With HSE06 ΔSCF on r²SCAN+rVV10 geometries, we obtain for a surface Si atom (bonded to 3 N, and to N of the adsorbate; 0.2 Å below the adsorbate-free surface's top heavy atom; one of 2 alike) beside intact adsorbed HfCp(NMe2)3 on clean β-Si$_{3}$N$_{4}$(0001) slab (surface coverage 0.67 nm⁻²) (remark: its lab check passed, but had no case like this; the surface is metastable, as it has a lower form; partly dissociated, with a bond stretched by over 18%; at best metastable, as a reacted form is lower) a Si 2p3/2 core ionization energy (relative to the vacuum level of the surface with no adsorbate, calibrated using one experimental peak) of 106.99 eV and a silicon 2p3/2 core-electron binding energy shift (ΔCEBE) from the same level in the substrate of 0.18 eV.
Calculations on a 6-atom Zn cluster on Ru(0001), with a quarter layer of O in hcp hollows (2×2) (lowest form found, unreacted with the surface) with RPBE (remark: the same calculation in r2SCAN+rVV10 missed its lab check; a larger cell may hold a lower, longer shape; rests on an intact structure that is metastable against reacting with the surface) yield an E$_{b}$/n relative to isolated adatoms (positive = attractive) of 0.14 eV, a reaction energy for cluster(N) → cluster(N−1) + isolated adatom, all adsorbed of 0.22 eV, an energy per atom above the bulk-metal reference of -0.06 eV, a binding energy per atom relative to free atoms (positive = bound) of 0.80 eV, an energy to split into supported clusters of 4 and 2 atoms of 0.24 eV and an energy to split into supported clusters of 3 and 3 atoms of 0.38 eV.
Calculations on an O atom (bonded to 1 In, 1 Ga and 1 Zn; 2.62 Å from the defect) at interstitial H (charge +1; as a hydroxyl; nearest metals In at 2.3 Å, In at 2.5 Å, In at 2.6 Å, Zn at 2.7 Å and In at 2.8 Å) in amorphous In-Ga-Zn-O (In:Ga:Zn = 3:2:1) with r2SCAN meta-GGA (remark: not checked against measurements; a learned potential made the glass; without the cell's charged background, about 0.2 eV higher per unit of positive charge; with the core hole its sign may differ) yield an initial-state O 1s core-level binding energy shift relative to the O average in the defect-free film of -0.13 eV and an initial-state contribution to the O 1s binding energy shift, referenced to the same atom with no defect present of 0.07 eV.
With r²SCAN ΔSCF on r²SCAN+rVV10 geometries, we obtain for an O atom (bonded to H and O, and to Cu of the surface) of intact adsorbed HO2 on uncovered (111) face of copper (surface coverage 1.14 nm⁻²) (remark: at best metastable, as a reacted form is lower) an O 1s core-level binding energy (CLBE, Fermi-level reference, aligned to one measured peak) of 531.93 eV.
Calculations on an In atom (bonded to 5 O and 1 H; to 5 O without the defect; 1.82 Å from the defect) at interstitial H (charge -1; as H on metal; nearest metals In at 1.8 Å, In at 1.8 Å, In at 3.2 Å, In at 3.5 Å and In at 3.6 Å) in amorphous indium-zinc oxide (2:1 In:Zn) with r2SCAN meta-GGA (remark: not checked against measurements; a learned potential made the glass; usually not the lowest form at this charge; includes a lasting rearrangement of the glass; without the cell's charged background, about 0.2 eV higher per unit of positive charge; with the core hole its sign may differ) yield an initial-state In 1s core-level binding energy shift relative to the In average in the defect-free film of 0.03 eV and an initial-state contribution to the In 1s binding energy shift, referenced to the same atom with no defect present of -0.12 eV.
Calculations on the Ti$_{\mathrm{Al}}$-Sc$_{\mathrm{Al}}$ complex in aluminium nitride (AlN) (lowest-energy configuration for each charge state) with DD-r²SCAN (remark: not checked against measurements) yield a relaxation volume in charge state +1 with the Fermi level at the valence band maximum of 9.7 Å3, a relaxation volume at charge +1, Fermi level at the bottom of the conduction band of 16.7 Å3, a change in formation energy per unit tensile biaxial strain in the (001) plane for charge state +1 with the Fermi level at the valence band maximum of -179 meV/%, a minimum ∂E$_{form}$/∂ε over orientations, uniaxial tension along [100] with lateral relaxation, charge state +1, Fermi level at E$_{v}$ of -66 meV/% and a strain coefficient of the formation energy (tension positive) for uniaxial loading along [100] with free lateral relaxation, most positive over orientations, charge +1, Fermi level at E$_{V}$ of -60 meV/%.
Calculations on Ta-site Sb in amorphous Ta$_{4}$N (average over sites) with RPBE on r²SCAN geometries (remark: not checked against measurements; a learned potential made the glass; other atoms move most in some hops; some hops differ from the host atom's; only 2 sites gave a value; sites were chosen for an easy hop of the host's atom) yield a ΔQ relative to Ta self-diffusion (ΔE$_{m}$ − E$_{b}$, vacancy mechanism, E$_{b}$ > 0 for attraction) of 0.09 eV.
With r²SCAN on HSE06 geometries, we obtain for the point defect Ni$_{\mathrm{C}}$ in cubic diamond (carbon) (charge +1, spin 1/2, about C2v symmetry, nucleus: C with 4 C at 1.53 to 1.55 Å, 3.84 Å from the atom with the most spin, mean of 4 alike) a site spin magnetisation (Voronoi-cell integration) of 0.016 electrons.
With ωB97X-D3(BJ), we obtain for gaseous NbH3(CH3)Cp a permanent dipole moment of 2.93 D.
Calculations on Ti(CH$_{3}$)Cl* → Ti(CH$_{3}$)* + Cl* on the Al-terminated Al$_{3}$Ti(110) surface with 5.7 Al(CH$_{3}$)/nm² preadsorbed (cell cross-section 1.4 nm^2) with harmonic transition-state theory on r²SCAN+rVV10//rev-vdW-DF2 (remark: the same calculation in rev-vdW-DF2 missed its lab check on clean surfaces' barriers; the layer has a lower arrangement that the search missed; the barrier may be too high, as the path starts above the reactants' lowest state; the layer rearranges into a higher form than its reference, and a lower one may exist; the search may have missed a lower arrangement of the layer) yield a log10 k$_{fwd}$ (s⁻¹) at 200 °C of 1.8, a log10 k$_{fwd}$ (s⁻¹) at 300 °C of 3.7 and a log10 k$_{fwd}$ (s⁻¹) at 400 °C of 5.0.
Calculations on gaseous InMe(Me-amd) (name: (N,N'-dimethylacetamidinato)(methyl)indium) with binary-encounter-Bethe (BEB) theory on Hartree-Fock orbitals with an ωB97M-V threshold (remark: this method missed its lab check) yield a peak total electron-impact ionisation cross-section of 21.2 Å².
With DFT (PBEsol), we obtain for sphalerite-type GaN with Sr and Sn occupying 4.17% and 4.17% of the cation sublattice, respectively (zero external stress, random alloy modelled by one Ga$_{44}$Sr$_{2}$Sn$_{2}$N$_{48}$ SQS) (remark: the same calculation in HSE06 missed its lab check) a theoretical E$_{g}$ (counting any defect levels) of 0.72 eV.
With LAK with a full core hole on r²SCAN geometries, we obtain for an O atom (neighbours Ga at 1.81 Å (which has 4 O), Ga at 1.85 Å (4 O), Zn at 1.93 Å (4 O)) in amorphous gallium-zinc oxide (2:1 Ga:Zn) (defect-free quenched configuration #1, spectral broadening 1 eV, measured ZnO peak used as the energy calibration standard) (remark: not checked against measurements; a learned potential made the glass) an O K-edge absorption cross section at the 1st of 3 peaks of 1.28 Mb, a maximum cross-section σ$_{max}$ of O K-edge absorption peak 2 of 3 of 0.40 Mb and an O K-edge absorption cross section at the 3rd of 3 peaks of 0.45 Mb.
With r²SCAN+rVV10, we obtain for one He atom in vitreous Hf$_{2}$Si$_{2}$O$_{5}$N$_{2}$ (at rest in the lowest-energy site of one cell, centered 2.6 Å from the nearest atom of the pristine glass, shortest contact He–O 2.64 Å) (remark: a learned potential made the glass) a net charge on the He atom by Bader partitioning of -0.02 e, a Δr$_{max}$ of the host atoms of 0.05 Å and a ΔE$_{strain}$ of the amorphous host of 0.00 eV.
With r²SCAN+rVV10, we obtain for wurtzite ZnS with Ca on 33.3% of the cation sites (stress-free, one quasi-random Zn32Ca16S48 cell, single domain) (remark: not checked against measurements) a piezoelectric constant e$_{33}$ of 0.98 C m⁻², a piezoelectric constant e$_{31}$ of -0.23 C m⁻², a piezoelectric constant e$_{15}$ of -0.31 C m⁻² and an effective piezoelectric stress coefficient e$_{31}$,f of a clamped film of -0.47 C m⁻².
Calculations on a single Al adatom at an A-type step on Al(111) with Bi in every other edge site with transition-state theory on PBEsol with r²SCAN+rVV10's prefactor (remark: the same calculation in r2SCAN+rVV10 missed its lab check on barriers; the adatom is metastable, as it's lower once it enters or rearranges the surface; the added element's arrangement is assumed) yield a k$_{edge}$ per path for hopping along the step foot (T = 25 °C) of 9.7e+08 s⁻¹, a k$_{edge}$ per path for hopping along the step foot (T = 100 °C) of 5.1e+09 s⁻¹, a k$_{edge}$ per path for hopping along the step foot (T = 250 °C) of 3.3e+10 s⁻¹ and a k$_{edge}$ per path for hopping along the step foot (T = 400 °C) of 9.4e+10 s⁻¹.